MgZnGe2O6 (No. 146)
functional: SevenNet-l3i5 (machine-learned potential)
E_form: -1.84 eV atom⁻¹

PbBrI (No. 156), nanosheet, 1L
functional: rev-vdW-DF2
E_form: -0.97 eV atom⁻¹

ordered SnS1.5Te0.5 (No. 166)
functional: PET-OMAD-S (machine-learned potential)
E_form: -0.33 eV atom⁻¹

Y2ScAl2InN6 (No. 12)
functional: r2SCAN
E_form: -1.33 eV atom⁻¹

WC-type CrC (No. 187)
functional: MACE-MPA-0 (machine-learned potential)
E_form: 0.05 eV atom⁻¹

Y4C4I3Br, nanosheet
functional: PBE
remark: doubtful: it includes the strain energy of another functional's geometry
E_form: -1.03 eV atom⁻¹

ordered SnS0.75Se0.25 (No. 6), nanosheet, 1L
functional: LDA
remark: doubtful: it includes the strain energy of another functional's geometry
E_form: -0.40 eV atom⁻¹

FeIn2O4 (No. 227)
functional: PBE
remark: doubtful: it includes the strain energy of another functional's geometry
E_form: -1.40 eV atom⁻¹

Ba2TiNbO6 (No. 123)
functional: PBE
E_form: -2.98 eV atom⁻¹

ordered Hg0.5Zn0.5Se (No. 160)
functional: SevenNet-l3i5 (machine-learned potential)
E_form: -0.43 eV atom⁻¹

BaCa2Ta3O9 (P-3m1)
functional: PBEsol
E_form: -2.91 eV atom⁻¹

YNi2Ge2 (I4/mmm)
functional: MACE-MPA-0 (machine-learned potential)
E_form: -0.70 eV atom⁻¹